Simulation summary

At the rev-vdW-DF2//r2SCAN+rVV10 level, a neutral N atom on P's site in H-covered InP(001)-2×2 (one H on each dimer, 1.39 nm² cell) (remark: r2SCAN+rVV10 missed its lab check) shows a segregation energy from the ninth atomic layer to the top atomic layer (a covered site) (negative if favourable) of -0.64 eV, a segregation energy from the ninth atomic layer to the top atomic layer (a threefold site next to one anion) (negative if favourable) of -0.21 eV, a segregation energy from the ninth atomic layer to the third atomic layer (negative if favourable) of -0.46 eV, a segregation energy from the ninth atomic layer to the fifth atomic layer (negative if favourable) of -0.03 eV and a segregation energy from the ninth atomic layer to the seventh atomic layer (negative if favourable) of -0.12 eV.